Computed values

a regular Si-O bond near the interface of SiO2 on Si(001) (0.7 Å into the amorphous SiO2 from interface 1, total charge 0, reaction: among the atoms of Si-O + H2O, a step that breaks O-H and forms Si-O and O-H) was studied in HSE06 (remark: one path at one site in one model; the reactants have a lower arrangement; not checked against measurements), where its reaction energy (final less initial state) equals 0.73 eV.